Computed values

PBE+rVV10L predicts that MgLa2O4 (space group I4/mmm) (+2.4% uniaxial strain along [110]) (remark: doubtful) has a hole effective mass (harmonic mean over directions) of 1.711 m₀. PBEsol+D3 predicts that Li$_{6}$S$_{2}$HI (space group C2) (+3% (001) biaxial strain) has a hole effective mass (harmonic mean over directions) of 1.143 m₀, an elastic strain energy of 5.227 meV atom⁻¹ and an average in-plane normal stress (+ tensile, − compressive) of 1.556 GPa.